Relaxed structures from a DFT study of MoI3 adsorbed on Si-terminated hexagonal MoSi2(10-11)

They can include metastable forms and reference structures, such as a clean host or a free molecule. Learned potentials proposed many of the starting structures, and made any amorphous part.

A slab (I3Mo19Si42), relaxed in rev-vdW-DF2 with the first 27 atoms held:
64
Lattice="10.3614 0 0 -1.1248 10.3002 0 0 0 22.5" pbc="T T F"
Si 4.466 0.665 6
Si 9.451 2.389 6.018
Si 7.545 4.098 6
Si 2.169 5.822 6.018
Si 0.262 7.532 6
Si 5.248 9.255 6.018
Si 1.502 1.751 6.596
Si 4.58 5.184 6.596
Si 7.659 8.617 6.596
Si 7.383 1.099 7.139
Mo 5.476 2.832 7.148
Si 0.1 4.532 7.139
Mo 8.555 6.265 7.148
Si 3.179 7.965 7.139
Mo 1.273 9.699 7.148
Mo 9.818 0.487 7.717
Mo 2.536 3.92 7.717
Mo 5.614 7.354 7.717
Si 3.408 1.566 8.296
Mo 8.417 3.292 8.287
Si 6.487 4.999 8.296
Mo 1.134 6.726 8.287
Si -0.796 8.433 8.296
Mo 4.213 10.159 8.287
Si 0.491 2.657 8.839
Si 3.57 6.09 8.839
Si 6.649 9.524 8.839
Si 1.386 0.365 9.365
Si 6.386 2.098 9.389
Si 4.481 3.809 9.37
Si 9.439 5.514 9.415
Si 7.543 7.217 9.414
Si 2.165 8.968 9.408
Si 1.488 4.883 10.011
Si 8.786 1.466 10.059
Si 4.559 8.323 10.076
Si 4.255 0.796 10.524
Mo 2.36 2.548 10.483
Si 0.089 7.661 10.507
Si 7.359 4.254 10.61
Mo 5.478 5.981 10.585
Mo 8.49 9.38 10.553
Mo 6.671 0.222 11.112
Mo 9.811 3.595 11.142
Mo 2.496 7.039 11.117
Mo 5.233 2.947 11.578
Mo 1.069 9.904 11.601
Mo 8.469 6.444 11.717
Si 6.466 8.177 11.744
Si 3.29 4.662 11.8
Si 0.394 1.295 11.885
Si 7.63 2.409 12.233
Si 0.514 5.778 12.184
Si 3.452 9.367 12.256
Si 8.677 0.213 12.658
Si -0.686 8.465 12.713
Si 3.196 1.681 12.81
Si 1.512 3.452 12.899
Si 4.096 7.032 12.911
Si 5.568 4.744 13.057
Mo 6.255 6.856 13.795
I 8.493 5.286 14.371
I 7.664 9.197 14.92
I 5.215 6.742 16.343
